{"formula": "amorphous InGaZnO4", "case": "O atom (of a hydroxyl; neighbours Ga at 1.98 Å (which has 5 O), In at 2.20 Å (6 O), Zn at 2.30 Å (5 O); H at 0.969 Å; 0.97 Å from the defect) at interstitial H (charge +1; as a hydroxyl; nearest metals Zn at 2.5 Å, Ga at 2.5 Å, In at 2.6 Å, Zn at 2.6 Å and In at 2.9 Å), 1 eV broadening, energy scale calibrated to ZnO's measured peak", "xc": "r²SCAN with half a core hole", "remark": "such values missed their lab check; a learned potential made the glass; includes a lasting rearrangement of the glass", "O K-edge absorption onset at a cross section of 0.25 Mb [eV]": 533.84, "absorption-weighted mean photon energy ⟨E⟩ at the O K edge from 528 to 548 eV [eV]": 540.09, "energy of the 1st of 2 peaks in the oxygen K-edge X-ray absorption spectrum [eV]": 536.5, "O K-edge NEXAFS peak energy (2nd peak out of 2) [eV]": 539.6}
{"formula": "amorphous InZnO_x (In/Zn = 1/3)", "case": "O atom (neighbours Zn at 2.08 Å (which has 5 O), Zn at 2.09 Å (5 O), In at 2.10 Å (5 O), In at 2.12 Å (5 O)), no defects, quench #2, broadening = 1 eV, energy calibrated to expt. ZnO peak", "xc": "r²SCAN with a full core hole", "remark": "such values missed their lab check; a learned potential made the glass", "O K-edge absorption onset at a cross section of 0.25 Mb [eV]": 531.15, "absorption-weighted mean photon energy ⟨E⟩ at the O K edge from 528 to 548 eV [eV]": 538.60, "energy of the 1st of 2 peaks in the oxygen K-edge X-ray absorption spectrum [eV]": 532.4, "O K-edge NEXAFS peak energy (2nd peak out of 2) [eV]": 539.3}